formula & space group & system & functional & remark & result \\
\hline
IrNi$_3$ & C2/m & - & PBEsol+SOC & - & computed VBM–CBM gap 0.00 eV \\
Mo$_5$Ni$_6$Al & Immm & - & HSE03 & - & computed VBM–CBM gap 0.00 eV \\
SnC$_2$N$_2$Se$_2$ & P-1 & at 2 GPa & r2SCAN+rVV10 & - & V/N 19.1 Å³/atom \\
Hf4Zn2Ga5 & P2/m & - & PBEsol & - & DOS within ~0.4 eV of E$_F$ 0.426 states/eV per atom \\
Sc8MnCu2 & C2/m & - & MACE-MPA-0 (machine-learned potential) & - & ΔH$_f$ -0.10 eV/atom \\
NbAu6Zn & P4/mmm & - & SevenNet-l3i5 (machine-learned potential) & without LO-TO splitting & highest optical phonon frequency at Γ 138 cm^-1 \\
Hg$_2$PoTe & P4/mmm & - & PBEsol & - & lowest zone-center optical phonon frequency (negative if imaginary) 18.56 cm^-1 \\
AuAg & Pm-3m & - & PBEsol & - & theoretical density 14.98 g/cm³; mean nearest-neighbour distance 2.800 Å; unit cell dimension a 3.233 Å; shortest Au–X distance (X any atom) 2.800 Å \\
MnAg$_2$Ga & P4/mmm & - & PBEsol & - & V/N 15.4 Å³/atom \\
InPS$_2$Se$_2$ & P1 & - & LDA & doubtful & m$_e$* 0.24 m0 \\
Li5SbO5 & C2/m & - & HSE06 & - & computed minimum direct energy gap 5.322 eV; m$_h$* (harmonic average over directions) 1.242 m0 \\
HfSe$_2$ & Pnma & - & PBEsol & - & V/N 20.0 Å³/atom \\